Simulation summary

r²SCAN-D4//rev-vdW-DF2 run on solid Ho(C12H19N2)3 (C12H19N2 has SMILES CC(C)N=C(C#CC1CC1)[N-]C(C)C), molecular crystal, P-1, Z = 2 (primitive cell), ordered model of the disordered structure (remark: the same calculation in rev-vdW-DF2 missed its lab check on differences between like compounds) finished: static sublimation energy without vibrational contributions = 175.7 kJ mol⁻¹, sublimation enthalpy at 298 K from the static energy with a −2RT correction = 170.7 kJ mol⁻¹, D4 dispersion contribution to the static sublimation energy = 127.5 kJ mol⁻¹
LAK on r²SCAN geometries run on amorphous ternary oxide containing indium and gallium in a mole ratio of 3 to 1, O atom (bonded to 2 In and 1 Ga at 1.82 to 2.17 Å) (the higher in coupling of 2 such), defect-free, melt-quenched sample 6 (remark: such values missed their lab check; a learned potential made the glass) finished: ¹⁷O quadrupolar coupling constant C_Q = 5.84 MHz
r²SCAN-D4/SMD//B3LYP-D4 run on B–O bond breaking by H2F3⁻(aq) in the BF2-OSi(OH)3 cluster model of borosilicate glass, extra explicit waters: 3, etchant: 1 M, mechanism: associative (remark: this method missed its lab check; the change with temperature is unreliable) finished: log10 of the Eyring rate constant per bond (s⁻¹) at 80 °C and 1 M etchant = -1.0
TASK run on interstitial O atom in the vicinity of the a-SiO2/a-InGaZnO4 interface, in a-InGaZnO4, 5.1 Å from interface 1, bonded to 1 O when q = +2 and to 1 Ga + 1 In + 1 Zn when q = 0 (remark: one site in one model; shallow levels aren't counted; includes a wider rearrangement of the stack; the defect moves or rebonds away from this site; its depth differs with its charge) finished: preferred charge state for a Fermi level at the valence band top of amorphous InGaZnO4 = 2 e, stable charge state with the Fermi level at the conduction band minimum of a-InGaZnO4 = 0.00 e
LAK on r²SCAN geometries run on amorphous ternary oxide containing indium and zinc in a mole ratio of 1 to 1, Zn atom (bonded to 4 O at 1.88 to 1.97 Å), defect-free, melt-quenched sample 7 (remark: such values missed their lab check; a learned potential made the glass) finished: zinc-67 quadrupolar coupling C_Q = 21.8 MHz
r²SCAN+rVV10 run on clean InP(110), reaction Si2H6(g) → SiH3* + SiH3* (dissociative adsorption; SiH3 goes to the In atom and SiH3 to the P atom) at two bonded surface atoms (bare In and bare P), 1.47 nm² cell finished: d_Si–In (newly formed bond, final state) = 2.58 Å, d_Si–P (newly formed bond, final state) = 2.23 Å
harmonic transition-state theory on RPBE//rev-vdW-DF2 run on the reaction SiH3N(CH3)2* → SiH2N(CH3)2* + H* on Ni/Si-terminated NiSi(111) precovered with 1.9 (Cp) per nm², 1.54 nm² cell (remark: the saddle has no imaginary mode on a rigid slab; any barrier to entering the layer is left out; the saddle is mainly another motion than the bond's breaking; may be too fast, as any rise to the separated fragments isn't counted) finished: log10 of the reactive uptake coefficient at 300 °C, excluding site blocking by the layer = -12.0
rev-vdW-DF2 run on CH2C(ads) → CH2(ads) + C(ads) on mixed-terminated (Si/Ti) Ti5Si3(0001) (remark: this method missed its lab check; the program warned about an electronic state; an adsorbed atom has sunk below the surface) finished: activation energy from the adsorbed reactant = 0.14 eV
RPBE+D4 run on O at the coincidence interface of Mo(110) with two sheets of graphene, one solute atom per 1.12 nm², matched at 16:22 surface cells, rotated by 6.2°, graphene strained by -0.1% and -2.6% (remark: the same calculation in r2SCAN missed its lab check; an idealized interface, with no sites tried inside the graphene; its dispersion energy is unsure; its electronic state is unsure) finished: Rice-Wang change in work of separation per solute atom, solute on the Mo fracture surface (negative if embrittling) = -0.80 eV
r²SCAN run on amorphous mixed oxide of indium, gallium and zinc in the atomic proportions 2:1:3, O atom (bonded to 2 In and 2 Zn; 4.00 Å from the defect) at an O vacancy holding one H (charge -1; as H on metal; the missing O was bonded to 2 In, 1 Ga and 1 Zn; nearest metals In at 1.8 Å, In at 2.2 Å, Ga at 2.4 Å, Zn at 2.8 Å and Zn at 3.4 Å) (remark: not checked against measurements; a learned potential made the glass; it may ionize in a larger cell; metals trap two of the electrons, and in HSE06 such forms are almost never as stable as charge +1; includes a lasting rearrangement of the glass; without the cell's charged background, about 0.2 eV higher per unit of positive charge; with the core hole its sign may differ) finished: O 1s XPS binding energy shift (initial-state approximation) referenced to the mean of all O sites in the defect-free film = 0.20 eV, defect-induced initial-state shift in the O 1s binding energy of the same atom = -0.11 eV
B2GP-PLYP-D3(BJ)//ωB97X-D3(BJ) run on gas-phase dissociative electron attachment e⁻ + Ge(hmds)(OH) → Ge(hmds) + OH⁻, hmds: bis(trimethylsilyl)amido (remark: not checked against measurements) finished: thermochemical reaction threshold ΔE(0 K) = 2.63 eV
TASK run on O-vacancy defect near the interface of an amorphous La2O3 film on amorphous SiO2, 4.1 Å from interface 1 in a-La2O3, coordinated by 4 La (remark: one site in one model; not converged with the cell's size; the same calculation in HSE06 missed its lab check) finished: +1/0 trap level above the valence band edge of amorphous La2O3 = 3.78 eV
HSE06 ΔSCF on r²SCAN geometries run on monoclinic HfO2, nearest-neighbor Mg_Hf–Zr_Hf pair, charge 0, atom: Zr with 7 O at 2.04 to 2.27 Å, part of the defect (remark: such values missed their lab check, which had only other elements) finished: Zr 3d binding energy minus that of zirconium substituting for hafnium in charge state 0 = 0.07 eV
HSE run on β-Si3N4 (P63/m), C on Si's site next to Hf on Si's site, charge -3, spin 1/2, about C1 symmetry, nucleus: Si with 4 N at 1.77 to 1.91 Å and 1 C at 1.93 Å, 1.93 Å from the atom with the most spin (remark: the isotropic part lacks core polarization) finished: ²⁹Si a_iso = 17.8 MHz, anisotropic ²⁹Si hyperfine constant b (A∥ = a + 2b) = 1.34 MHz
binary-encounter-Bethe (BEB) theory on Hartree-Fock orbitals with an ωB97M-V threshold run on gaseous W(CO)5(PMe3), name: pentacarbonyl(trimethylphosphine)tungsten (remark: not checked against measurements) finished: Maxwellian electron-impact ionization rate coefficient at Te = 2 eV = 1.7e-15 m³/s, Maxwellian electron-impact ionization rate coefficient at Te = 3 eV = 8.8e-15 m³/s, Maxwellian electron-impact ionization rate coefficient at Te = 5 eV = 4.3e-14 m³/s, Maxwellian electron-impact ionization rate coefficient at Te = 10 eV = 2e-13 m³/s
HSE run on wurtzite AlN (P63mc), Ti on Al's site next to Zr on Al's site, charge -1, spin 1/2, about Cs symmetry, nucleus: N with 3 Al at 1.87 to 1.89 Å, 1 Ti at 2.09 Å and 1 Zr at 2.59 Å, 2.59 Å from the atom with the most spin (remark: the ground state is unsure; the sign means little, as η is near 1) finished: e²Qq/h (¹⁴N) = 0.80 MHz, quadrupole asymmetry parameter = 0.90